Calculated properties

Formula & Symmetry & Method & Remark & Top optical phonon [cm⁻¹] \\
\hline
TlSiP & R3m & DFT (PBEsol) & without LO-TO splitting & 456 \\
Au$_4$Cu$_3$Li & I4/mmm & DFT (PBEsol) & without LO-TO splitting & 407 \\
LaNi2Ga & P63/mmc & DFT (PBEsol) & without LO-TO splitting & 248 \\
Ti$_2$W$_3$Ni & C2 & DFT (PBEsol) & without LO-TO splitting & 288 \\
Mg2SnSiN4 & I-4 & DFT (PBEsol) & without LO-TO splitting & 768 \\
Ba$_3$Ga$_2$Ge$_2$ & Immm & DFT (PBEsol) & without LO-TO splitting & 234 \\
MgPd$_2$Ag & P4/mmm & DFT (PBEsol) & without LO-TO splitting & 251 \\
InSiGe$_2$C$_3$N & Pm & r²SCAN+D3(BJ)-ATM & without LO-TO splitting & 805 \\